compound & case & functional & remark & rising-edge energy at 0.25 Mb in the O K-edge absorption spectrum [eV] & E$_{centroid}$ (O K-edge XAS, 528–548 eV) [eV] & energy of the 1st of 2 peaks in the oxygen K-edge X-ray absorption spectrum [eV] & O K-edge NEXAFS peak energy (2nd peak out of 2) [eV] \\
\hline
low-density a-InGaZnO$_4$ model with ρ = 5.53 g·cm⁻³ & O atom (neighbours Ga at 1.83 Å (which has 4 O), Ga at 1.90 Å (5 O), Zn at 1.97 Å (4 O)), defect-free, quenched sample 4, 1 eV broadening, energy scale calibrated to ZnO's measured peak & r²SCAN with a full core hole & such values missed their lab check; a learned potential made the glass & 532.54 & 538.66 & 535.1 & 538.2 \\